r²SCAN gives LiCaAu [F4̄3m] a calculated density of 5.21 g/cm3, a cohesive energy of 2.84 eV per atom and a density of states at the Fermi level of 0.378 per eV per atom.
r²SCAN predicts that Ti₃Pt₃Sn₂Ge [P3m1] has a calculated density of 10.08 g/cm3 and a cohesive energy of 5.54 eV per atom.
r²SCAN predicts that NpPt15Al4 [P4/m] has a calculated density of 17.67 g/cm3, a formation energy ΔEcp relative to the most competing phases of 34 meV/atom, a cohesive energy of 5.93 eV per atom and a density of states at the Fermi level of 0.60 per eV per atom.
r²SCAN+D4 gives C8H20NCl5 [P-42m] a calculated density of 1.42 g/cm3 and a formation energy ΔEcp relative to the most competing phases of 153 meV/atom.
r²SCAN+U predicts that La₂Ga₂VO₇F [P4bm] has a calculated density of 5.16 g/cm3.
r²SCAN predicts that Ca₁₃Ni₂Zn₄ [Immm] has a calculated density of 2.47 g/cm3, a cohesive energy of 2.30 eV per atom and a density of states at the Fermi level of 0.77 per eV per atom.
r²SCAN predicts that TiFeH₃ [P4mm] has a calculated density of 5.07 g/cm3, a formation energy ΔEcp relative to the most competing phases of 135 meV/atom, a cohesive energy of 3.46 eV per atom and a density of states at the Fermi level of 0.29 per eV per atom.
PBE predicts that NaBa2MnH6 [Fm-3m] has a calculated density of 4.56 g/cm3, a formation energy ΔEcp relative to the most competing phases of 39 meV/atom and a cohesive energy of 2.55 eV per atom.
r²SCAN gives double perovskite Ca₂CrWO₆ a calculated density of 6.07 g/cm3, a formation energy ΔEcp relative to the most competing phases of 30 meV/atom, a cohesive energy of 6.07 eV per atom and a density of states at the Fermi level of 0.22 per eV per atom.
r²SCAN predicts that LuPt₂Ge₂ [P4/nmm] has a calculated density of 13.21 g/cm3, a formation energy ΔEcp relative to the most competing phases of 64 meV/atom, a cohesive energy of 5.52 eV per atom and a density of states at the Fermi level of 0.43 per eV per atom.
PBE predicts that CsFeNbO₄ [I4̄] has a calculated density of 3.59 g/cm3, a formation energy ΔEcp relative to the most competing phases of 73 meV/atom, a cohesive energy of 5.62 eV per atom and a density of states at the Fermi level of 0.71 per eV per atom.
r²SCAN+rVV10 predicts that Cs3Al2Cr4F21 [Cmcm] has a calculated density of 3.96 g/cm3, a formation energy ΔEcp relative to the most competing phases of 24 meV/atom and a cohesive energy of 4.80 eV per atom.
When LiMnO2 (orthorhombic, Pmmn) is measured, the density is 4.2 g/cm³. PBE gives LiMnO₂ [C2/m] a calculated density of 4.12 g/cm3, a formation energy ΔEcp relative to the most competing phases of 8 meV/atom and a cohesive energy of 4.80 eV per atom.
When TeBr2 (phase not stated) is measured, the density is 5.24 g/cm³. r²SCAN+rVV10 gives TeBr₂ [P2₁/c] a calculated density of 4.90 g/cm3, a formation energy ΔEcp relative to the most competing phases of 93 meV/atom and a cohesive energy of 2.07 eV per atom.
r²SCAN gives RbBaFe₄As₄ [P4/mmm] a calculated density of 5.58 g/cm3, a formation energy ΔEcp relative to the most competing phases of 9 meV/atom, a cohesive energy of 3.81 eV per atom and a density of states at the Fermi level of 0.59 per eV per atom.
r²SCAN gives CaNiAl₄ [Cmcm] a calculated density of 3.28 g/cm3, a cohesive energy of 3.94 eV per atom and a density of states at the Fermi level of 0.299 per eV per atom.
In the lab, MnO2 (phase not stated) shows a density of 5.118 g/cm³ (298 K) and a cohesive energy of 1299.1 kJ/mol (298.15 K, atomisation enthalpy at 298 K). r²SCAN gives MnO₂ [P3̄1m] a calculated density of 5.38 g/cm3 and a cohesive energy of 4.91 eV per atom.
r²SCAN predicts that Sc2Mn4SiP2 [Amm2] has a calculated density of 4.94 g/cm3, a cohesive energy of 4.40 eV per atom and a density of states at the Fermi level of 0.41 per eV per atom.
PBE gives Zr₆NiSb₂ [P6̄2m] a calculated density of 7.31 g/cm3, a formation energy ΔEcp relative to the most competing phases of -46 meV/atom, a cohesive energy of 5.85 eV per atom and a density of states at the Fermi level of 0.81 per eV per atom.
r²SCAN gives K₃AuSn₄ [Pmmn] a calculated density of 4.51 g/cm3, a formation energy ΔEcp relative to the most competing phases of -42 meV/atom and a cohesive energy of 2.76 eV per atom.
When SbAs (allemontite, R-3m) is measured, the density is 6 g/cm³. r²SCAN+rVV10 predicts that SbAs [P2₁3] has a calculated density of 5.80 g/cm3 and a cohesive energy of 2.89 eV per atom.
r²SCAN+rVV10 predicts that Be2(BO3)Br [C2] has a calculated density of 2.80 g/cm3 and a cohesive energy of 5.96 eV per atom.
Experimentally, PbNb0.5Fe0.5O3 (alloy, rhombohedral perovskite, R3m) has a density of 8.47 g/cm³ (ceramic, 298 K, X-ray density, X-ray diffraction). r²SCAN+U gives Pb₂FeNbO₆ [Amm2] a calculated density of 8.30 g/cm3 and a formation energy ΔEcp relative to the most competing phases of 18 meV/atom.
r²SCAN+rVV10 predicts that Ac₂BiAs [R3̄m] has a calculated density of 8.39 g/cm3, a formation energy ΔEcp relative to the most competing phases of 24 meV/atom, a cohesive energy of 4.83 eV per atom and a density of states at the Fermi level of 0.04 per eV per atom.
r²SCAN predicts that Y₂GaAs [Pmmn] has a calculated density of 5.48 g/cm3, a formation energy ΔEcp relative to the most competing phases of 7 meV/atom, a cohesive energy of 4.77 eV per atom and a density of states at the Fermi level of 0.31 per eV per atom.
r²SCAN gives Sc₂CuHg [Fm3̄m] a calculated density of 7.61 g/cm3, a formation energy ΔEcp relative to the most competing phases of 28 meV/atom, a cohesive energy of 3.46 eV per atom and a density of states at the Fermi level of 0.68 per eV per atom.
r²SCAN gives UNi₂B₂C [I4/mmm] a calculated density of 10.01 g/cm3, a formation energy ΔEcp relative to the most competing phases of -23 meV/atom, a cohesive energy of 6.23 eV per atom and a density of states at the Fermi level of 0.79 per eV per atom.
r²SCAN predicts that KCuC₂ [P4₂/mmc] has a calculated density of 2.34 g/cm3, a formation energy ΔEcp relative to the most competing phases of 261 meV/atom and a cohesive energy of 4.76 eV per atom.
PBE predicts that CsBSe₃ [P2₁/c] has a calculated density of 4.05 g/cm3, a formation energy ΔEcp relative to the most competing phases of -4 meV/atom and a cohesive energy of 3.55 eV per atom.
r²SCAN+D4 gives IrSe₂Br [Pca2₁] a calculated density of 8.14 g/cm3.
PBE gives BeNiAlN2 [R3m] a calculated density of 4.11 g/cm3, a formation energy ΔEcp relative to the most competing phases of 244 meV/atom, a cohesive energy of 5.15 eV per atom and a density of states at the Fermi level of 0.62 per eV per atom.
r²SCAN gives CsNaAs₂O₆ [C2] a calculated density of 3.56 g/cm3, a formation energy ΔEcp relative to the most competing phases of 30 meV/atom and a cohesive energy of 4.08 eV per atom.